Q: What does r2SCAN+U give for VOF$_{2}$ (space group Cc, No. 9)?
A: The volume is 12.6 Å³/atom.